DFT results

| crystal | symmetry | system | functional | remark | ionization energy [eV] |
|---|---|---|---|---|---|
| V2NiO6(010) surface | Amm2 | 8.0 Å thin film | HSEsol | - | 8.2 |
| Sr2SbBr | R-3m | (11-20) surface, 4.7 Å film | HSE | - | 4.1 |
| ordered Mg0.25Zn0.75S0.25Se0.75(010) surface | Cm | 8.0 Å thin film | r2SCAN+D4 | - | 6.3 |
| NbN(110) surface | I4_1md | 5.1 Å thin film | r²SCAN | - | 3.0 |
| MgBaAsF(100) surface | P4/nmm | 10.9 Å thin film | N12-SX | - | 3.9 |
| laurionite-type SrHOI(110) surface | - | 9.2 Å thin film | vdW-DF-cx | - | 5.5 |
| ordered Cd0.8Hg0.2Se0.2Te0.8(010) surface | Cm | 6.8 Å thin film | HISS | - | 5.9 |
| SnZrO4(001) surface | C2/c | 5.7 Å thin film | r²SCAN | - | 5.8 |
| BiSnCs(10-10) surface | P6_3mc | 4.0 Å thin film | N12 | - | 3.5 |
| ordered In0.25Ga0.75As0.25Sb0.75(11-20) surface | R3m | 6.5 Å thin film | DFT-LDA | - | 4.9 |
| Li2SiO3(110) surface | Cmc2_1 | 14.0 Å thin film | r²SCAN | - | 6.0 |
| Mo2FeRbO8(10-10) surface | P-3 | 14.8 Å thin film | r²SCAN | not the ground state | 5.9 |
| Ti2N2O(010) surface | Cmc2_1 | 9.0 Å thin film | HSE | - | 5.5 |
| PbZrO3 | P21/c | (001) surface, 11.3 Å film | GGA-PBEsol | - | 5.7 |
| NH4At(110) surface | P-43m | 12.3 Å thin film | DFT-LDA | - | 5.0 |
| ZnAlNO | Pca21 | (100) surface, 11.0 Å film | r²SCAN | - | 5.7 |
| SrS3(010) surface | Aea2 | 16.1 Å thin film | LAK | - | 5.3 |
| AlScO3(010) surface | P2_1/m | 9.7 Å thin film | HSE12s | - | 6.6 |
| ordered Mg0.4Cd0.6S0.2Te0.8(100) surface | Imm2 | 4.5 Å thin film | HSE | - | 6.3 |
| ordered PbSe0.5Te0.5(100) surface | Pmn2_1 | 11.4 Å thin film | HISS | - | 5.0 |
| ordered Ga0.75Al0.25P0.5Sb0.5(11-20) surface | P3m1 | 4.1 Å thin film | HSE | - | 5.8 |
| Mg2BaS3(010) surface | Immm | 10.3 Å thin film | r²SCAN | - | 5.1 |
| Pb4GeTe5(11-20) surface | R-3m | 8.9 Å thin film | HSE | - | 5.0 |
| ordered Zr0.5Ti0.5O2(110) surface | I4_1md | 7.1 Å thin film | HSE | - | 8.5 |